Q: What does r2SCAN+rVV10 give for a vacuum-separated HfO₂ (100) slab containing 6 cation planes and constructed from the nonpolar orthorhombic structure (space group Pbcn) (orientation given for a 4.9 × 5.7 × 5.2 Å bulk cell, each surface carrying 1 adsorbed HF per 30 Å²) (remark: not checked against measurements)?
A: The mean bond length of F bound to 1 cation (at the surface) is 1.96 Å, the mean Bader charge of F bound to 1 cation (at the surface) is -0.75 e, the mean bond length of O bound to 2 cations (at the surface) is 1.95 Å, the mean Bader charge of O bound to 2 cations (at the surface) is -1.20 e, the mean bond length of O bound to 3 cations (at the surface) is 2.07 Å and the mean Bader charge of O bound to 3 cations (at the surface) is -1.29 e.

Q: What does PBE0-D3(BJ)/SMD//B3LYP-D4 with no outer waters give for the aqueous conversion of [Cu(NH3)(H2O)2]⁺ (distorted T-shaped, singlet) to [Cu(NH3)(H2O)3]⁺ (tetrahedral, singlet) (balanced by liquid water) (remark: not checked against measurements)?
A: The standard Gibbs energy change at 25 °C is 12.8 kJ/mol.

Task: estimate the DFT-r2SCAN result for an O atom (bonded to 2 In and 2 Zn; 3.78 Å from the defect) at an O vacancy (charge 0; the missing O was bonded to 2 In, 1 Ga and 1 Zn; nearest metals Ga at 1.6 Å, In at 1.7 Å, Zn at 2.1 Å, In at 2.5 Å and In at 3.5 Å) in a-InGaZnO (In:Ga:Zn = 2:3:1) (remark: such values missed their lab check; a learned potential made the glass).
Answer: quadrupole coupling C_Q of ¹⁷O -1.75 MHz and field-gradient asymmetry η 0.39

Task: estimate the HSE06-D3(BJ)//r2SCAN+rVV10 result for the reaction GeH4(g) → GeH3* + H* (dissociative adsorption) at the two atoms of one dimer (bare Si and bare Si) on clean Si(001)-2×1 with a single Sn atom at the nearest non-bonded equivalent surface site (slab model with a 2.36 nm² lateral cell) (remark: not checked against measurements).
Answer: adsorption energy before reaction (negative if bound) -0.51 eV and reaction energy (from the separated reactants to the product) -2.41 eV

Task: estimate the ωB97M-V//ωB97X-D3(BJ) result for the gas-phase protolysis Mo(CH2CHCH2)Cp(CO)2 + CH3OH → Mo(CH2CHCH2)(CH3O)(CO)2 + CpH (remark: this method missed its lab check on activation energies; the saddle lies below the separated products; part of the path wasn't followed, so the barrier may be higher).
Answer: activation enthalpy at 298 K (from separated reactants, singlet path) 150.4 kJ/mol

Task: estimate the DFT-r2SCAN result for hydrogen-occupied oxygen vacancy (one H) in amorphous InGaZnO₄ (charge: +1, H–In bonds: 1.78 Å and 2.03 Å, nearest O to H: 2.47 Å) (remark: a learned potential made the glass; this method's wavenumbers just missed their lab check).
Answer: highest harmonic wavenumber of H 1691 cm-1 and Bader charge of H -0.45 e

Task: estimate the RPBE//rev-vdW-DF2 result for the reaction Ti(Cp)* → Ti(cyclo[CCHCHCHCH])* + H* on Si-terminated TiSi(210) (axes b < c < a) (remark: this method puts whole depositions too far uphill).
Answer: reaction energy (each species adsorbed separately) 0.62 eV

Q: What does B3LYP-D4/C-PCM with no outer waters give for aqueous-phase [Au(C₂H₈NO)(OH)(H₂O)₂]3+ (square planar, singlet, ligand bound by 1 amine N, protonated at alcohol O ×2; ligand, in any protonation state: ethanolamine) (remark: a structure keeps a stray imaginary mode)?
A: The O-H bond length of the most positive H is 0.979 Å, the zero-point energy is 466.1 kJ/mol and the coordination number of Au is 4.